Crystal & System & Theory & Remark & Ground-state Bader charge of Ru [e] & Bader charge of Ru with the core hole (hole charge included) [e] \\
\hline
Ru(0001), with a full layer of H in fcc hollows & surface Ru atom (bonded to 3 H and 9 Ru, and to Si of the adsorbate; 0.3 Å above the adsorbate-free surface's top heavy atom; one of 2 alike) beside reacted SiH2(NEt2)2 (turned into C8H23N2Si (with H from the slab, on Ru)), coverage 0.63 per nm² & r2SCAN on r2SCAN+rVV10 geometries & other products may be lower & -0.03 & -0.31 \\